[rev-vdW-DF2] single Ge_Ir defect on a site 0.7 Å under the stepped (211) surface of Ir: height of Ge above the clean surface's top atoms = -0.53 Å, displacement of Ge from the lattice site = 0.25 Å, distance from Ge to the nearest Ir = 2.63 Å, Bader charge of Ge = 0.57 e, largest displacement of a host atom = 0.11 Å
[rev-vdW-DF2] Ge substituting for one Si atom at a depth of 0.5 Å in Si-terminated tetragonal MoSi2(112): height of Ge above the clean surface's top atoms = -0.29 Å, displacement of Ge from the lattice site = 0.19 Å, distance from Ge to the nearest Si = 2.59 Å, distance from Ge to the nearest Mo = 2.68 Å, Bader charge of Ge = -0.20 e, largest displacement of a host atom = 0.28 Å
[rev-vdW-DF2] one germanium atom replacing a host atom in the outermost atomic plane of the stepped (211) face of rhodium: height of Ge above the clean surface's top atoms = -0.01 Å, displacement of Ge from the lattice site = 0.01 Å, distance from Ge to the nearest Rh = 2.60 Å, Bader charge of Ge = 0.30 e, largest displacement of a host atom = 0.03 Å
[rev-vdW-DF2] Ge_Ni defect 0.5 Å beneath the Ni/Si-terminated (111) surface of NiSi, axes b < a < c (remark: a host atom moved far off its site): height of Ge above the clean surface's top atoms = -0.38 Å, displacement of Ge from the lattice site = 0.26 Å, distance from Ge to the nearest Ni = 2.48 Å, distance from Ge to the nearest Si = 2.58 Å, Bader charge of Ge = 0.04 e, largest displacement of a host atom = 1.32 Å